DFT results

Compound; Space group; System; Functional; Remark; Result
gas-phase dissociation Hdmap → CH2NMe2 + CH3CHOH; -; parent molecule: 1-dimethylamino-2-propanol; ωB97M-V//ωB97X-D3(BJ); not checked against measurements; ΔE_diss(0 K) 3.34 eV
TiN(111), with a full layer of NH in the places of the next N versus amorphous SiO2 with 4.1 OH per nm²; -; initial uptake of MoCl5 with no inhibitor, precursor at 10 Pa; transition-state theory on optB88-vdW//r²SCAN+rVV10 (no better than guessing on published processes); "r2SCAN+rVV10 missed its lab check on sticking probabilities; first steps on ideal surfaces, not a film's selectivity; one patch of a glass that a learned potential made; the slab has a lower form; this approach missed its lab check on selectivity; uptake on NH-covered TiN may be too high; uptake on SiO2 may be too low"; "log10 of the uptake rate on NH-covered TiN over that on SiO2 (250 °C) 0.0; log10 of the uptake rate on NH-covered TiN over that on SiO2 (400 °C) -0.5; log10 of the uptake rate on NH-covered TiN over that on SiO2 (550 °C) -0.5"
monoclinic HfO2; P2_1/c; carbon-fluorine pair (CO–FO), charge -1, on the O site with 4 Hf at 2.14 to 2.25 Å and the O site with 3 Hf at 2.04 to 2.14 Å, atom: F with 3 Hf at 2.08 to 2.34 Å, 3 O at 2.54 to 2.68 Å and 1 C at 2.60 Å, part of the defect; r2SCAN; -; ground-state q_Bader(F) -0.79 e
aqueous etching reaction in which HF acts with HCl to split the Si–N bond of Si(NHSiH3)2(OH)-NHSiH3 (a model cluster for Si3N4); -; associative mechanism, 3 additional explicit waters, preformed etchant complex at 1 mol/L; ωB97M-V/C-PCM//B3LYP-D4; "this method missed its lab check; the change with temperature is unreliable; ωB97M-V's Si-N barriers are far below those from measured etch rates"; log10 of the Eyring rate constant per bond (s⁻¹) at 80 °C and 1 M preassociated etchant 5.8
CHC* → C2* + H* on Ni(111); -; -; harmonic transition-state theory on optB88-vdW//rev-vdW-DF2; the same calculation in rev-vdW-DF2 missed its lab check on barriers; "lg(k_fwd/s⁻¹) at 200 °C 0.4; lg(k_fwd/s⁻¹) at 300 °C 2.6; lg(k_fwd/s⁻¹) at 400 °C 4.2; log10 of the backward rate constant in site⁻¹ s⁻¹ at 300 °C and unit coverages 6.6"
initially unpassivated silver (100) surface with bromine adsorbed to an areal density of 3.0 atoms/nm²; -; removal of one surface atom as Ag(g), 1.33 nm² supercell; rev-vdW-DF2//r²SCAN+rVV10; "not checked against measurements; an upper bound"; E_rem, lowest value among the sites found, any ligands sourced from the surface 3.09 eV
the gas-phase dissociative electron attachment e⁻ + InMe(OMe)2 → InMe(OMe) + OCH3⁻; -; -; B2GP-PLYP-D3(BJ)//ωB97X-D3(BJ); not checked against measurements; 0 K thermochemical limit for the reaction 1.58 eV
first transition state in the aqueous oxidation of the Si-Si bond of Si(OSiH3)(SiH3)(OH)-SiH3 (a cluster model of silicon with oxygen) by HO2⁻; -; "3 further explicit waters, etchant at 1 mol/L, multistep oxidation; at this point: Si-O forms"; ωB97M-V/SMD//B3LYP-D4; -; "Wiberg bond order (WBO) of the silicon–silicon bond to the leaving group 0.91; IAO charge on the central Si atom 1.09 e; leaving Si atom charge (IAO) 0.30 e; bond order (Wiberg) of the nascent Si–O bond 0.21"
tetragonal Cu2CaGe2; I4/mmm; -; PBEsol + Boltzmann transport; the same calculation in r2SCAN missed its lab check; "phonon-limited electrical resistivity along a at 295 K 12.1 μΩ-cm; phonon-limited electrical resistivity along c at 295 K 6.89 μΩ-cm; direction-averaged phonon-limited resistivity at 295 K 9.67 μΩ-cm"
isolated neutral Li–S atom pair; -; lowest electronic state found, relative to the separated-atom limit; scalar-relativistic MP2; not checked against measurements; "interatomic potential energy U(r) at r = 0.3 Å 569.5 eV; interatomic potential energy U(r) at r = 0.35 Å 409.3 eV; interatomic potential energy U(r) at r = 0.4 Å 297.0 eV; interatomic potential energy U(r) at r = 0.45 Å 217.7 eV; interatomic potential energy U(r) at r = 0.5 Å 161.3 eV; interatomic potential energy U(r) at r = 0.6 Å 92.17 eV"
a-InGaZnO4 (cooling rate 3 K/ps); -; "Ga atom (bonded to 4 O; 3.86 Å from the defect) at an O vacancy holding one H (charge -1; as H on metal; the missing O was bonded to 1 In, 1 Ga and 2 Zn; nearest metals Ga at 1.2 Å, Ga at 1.7 Å, Ga at 2.8 Å, Zn at 3.0 Å and In at 3.3 Å)"; LAK on r²SCAN geometries; "such values missed their lab check; a learned potential made the glass; it may ionize in a larger cell; metals trap two of the electrons, and in HSE06 such forms are almost never as stable as charge +1; the sign means little, as η is near 1"; ⁷¹Ga QCC (C_Q) -10.8 MHz
Ge; -; substitutional tantalum impurity (TaGe), q = -1, S = 2/2, without phonon–carrier scattering, n_def = 1×10²⁰ cm⁻³; HSE06 (partly with r²SCAN force constants) + T-matrix and Boltzmann transport; "the same calculation in r2SCAN missed its lab check on dopants that give free carriers; leaves out scattering by the defect's spin or reorientation; from a small supercell, whose images affect the defect strongly"; "mean phonon-defect scattering rate τ⁻¹ at 0.5 THz from the mass perturbation VM alone 0.025 ns⁻¹; mean phonon-defect scattering rate τ⁻¹ at 1 THz from the mass perturbation VM alone 0.56 ns⁻¹; mean phonon-defect scattering rate τ⁻¹ at 1.5 THz from the mass perturbation VM alone 6.8 ns⁻¹; mean phonon-defect scattering rate τ⁻¹ at 2 THz from the mass perturbation VM alone 57 ns⁻¹; mean phonon-defect scattering rate τ⁻¹ at 3 THz from the mass perturbation VM alone 21 ns⁻¹; mean phonon-defect scattering rate τ⁻¹ at 4 THz from the mass perturbation VM alone 9.0 ns⁻¹"
bixbyite In2O3; Ia-3; iron-on-indium substitution (FeIn), charge 0, spin 5/2, on the In site with 6 O at a mean 2.19 Å, about C2 symmetry, nucleus: In with 6 O at 2.12 to 2.24 Å, 3.35 Å from the atom with the most spin, mean of 2 alike; HSE06; the isotropic part lacks core polarization; "indium-115 isotropic HFC constant -1.52 MHz; anisotropic ¹¹⁵In hyperfine interaction constant b (A∥ = a + 2b) 0.45 MHz"
aqueous cleavage of the Si-N bond of Si(NH2)2(OH)-NHSiH3 (a cluster model of silicon nitride) by H2O2 (keeping its O-O bond); -; associative pathway, 3 additional explicit waters, etchant concentration 1 mol/L; ωB97M-V/C-PCM//B3LYP-D4; "this method missed its lab check; in ωB97M-V/SMD it lies below a neighboring minimum, so is no barrier from that side"; Gibbs free energy of the second transition state (H transfer) relative to the separated reactants at 25 °C 28.1 kJ mol⁻¹
polar orthorhombic (Pca21) HfO2 with Si on 6.25% of the cation sites, with the dopants filling adjacent cation planes in turn, normal to the polar phase's b axis; -; stress-free, Hf30Si2O64 cell; r²SCAN+rVV10; -; "volume per cation 32.97 Å^3; average anion off-centering along the polar direction, relative to the fluorite sites 0.225 angstrom"
thermal ALD of Rh on Rh(111) from Rh(CH2CHCHCH2)Cp, then (CH3)2NNH2; -; doses: 10 Pa for 2 s then 100 Pa for 10 s, with 5 s purges; a mean-field microkinetic model on RPBE//rev-vdW-DF2 (worse than guessing on published processes); "this model missed its lab check; the precursor already loosens a ligand as it lands; the model has no sink for the precursor's carbon, so any that stays limits growth"; lower limit of the ALD temperature window (scanned from 50 to 400 °C) 375 °C
reaction RuCp2* → Ru(Cp)* + (Cp)* on Ru(0001) precovered with 7.5 H per nm²; -; supercell area of 1.59 nm²; RPBE//rev-vdW-DF2; DFT didn't follow the whole path; transition-state energy referenced to the vapour-phase reactant 2.30 eV
the reaction Al(CH3)3Cl* → Al(CH3)2Cl* + CH3* on Al-terminated γ-TiAl(110); -; -; harmonic transition-state theory on optB88-vdW//rev-vdW-DF2; the same calculation in rev-vdW-DF2 missed its lab check on barriers; "lg(k_fwd/s⁻¹) at 200 °C 8.9; lg(k_fwd/s⁻¹) at 300 °C 9.5; lg(k_fwd/s⁻¹) at 400 °C 9.9; log10 of the backward rate constant in site⁻¹ s⁻¹ at 300 °C and unit coverages 5.6"
amorphous In-Ga-Zn-O (In:Ga:Zn = 1:4:1); -; "H atom (of a hydroxyl; nearest O at 0.994 and 1.70 Å; its O has Ga at 1.86 Å (which has 4 O), In at 2.11 Å (5 O)) at interstitial H (charge -1; as a hydroxyl; nearest metals Ga at 2.4 Å, In at 2.4 Å, Ga at 2.6 Å, Ga at 2.7 Å and Ga at 3.3 Å)"; r2SCAN; "such values missed their lab check, which had only other elements; a learned potential made the glass; metals trap two of the electrons, and in HSE06 such forms are almost never as stable as charge +1; includes a lasting rearrangement of the glass"; "²H QCC (C_Q) 0.208 MHz; electric-field-gradient (EFG) asymmetry η 0.13"
Ga in place of one Si atom in the top plane of the Si-terminated NbSi2(10-12) surface; -; -; r²SCAN+rVV10 on rescaled rev-vdW-DF2 geometries; the same calculation in rev-vdW-DF2 missed its lab check on pure metals; "substitution energy E_sub with GaH3 gas minus 3/2 H2 as the Ga reservoir and solid Si as the Si reservoir -1.13 eV; solute segregation energy (zero at the corresponding site 4.1 Å deep, negative where this site is more stable) -0.08 eV"
the gas-phase ion-pair formation e⁻ + Si(NHMe) → Si⁻ + NHMe⁺ (rearranged) + e⁻; -; -; CCSD(T)//ωB97X-D3(BJ); not checked against measurements; 0 K thermochemical limit for the reaction 8.70 eV
Si; -; interstitial nickel atom (Ni_{i}), charge 0, atom: Si with 1 Ni at 2.29 Å and 4 Si at 2.34 to 2.42 Å, 2.3 Å from the defect; r²SCAN ΔSCF; "such values missed their lab check; one k-point can split like atoms by about 0.3 eV; the frozen core may make Si's shifts 10 to 20% too large"; "binding-energy shift of the Si 2p photoemission peak from its position in the defect-free material 0.04 eV; initial-state component of the silicon 2p XPS chemical shift, referenced to the defect-free host 0.07 eV; final-state contribution to the Si 2p core-level shift relative to the perfect crystal -0.03 eV"
gaseous CH3CCHC(CH2)CH3; -; -; ωB97M-V//ωB97X-D3(BJ); not checked against measurements; first adiabatic ionization energy (cation relaxes to a rearranged structure) 5.78 eV
one substitutional nitrogen atom on the titanium sublattice 4.6 Å beneath the Si/Ti-terminated (131) facet of TiSi2 in the C54 structure; -; lattice parameters a < b < c, N moves off the lattice site on relaxation; RPBE on rescaled rev-vdW-DF2 geometries; the same calculation in rev-vdW-DF2 missed its lab check on pure metals; substitution energy E_sub with NH3 gas minus 3/2 H2 as the N reservoir and solid Ti as the Ti reservoir 4.60 eV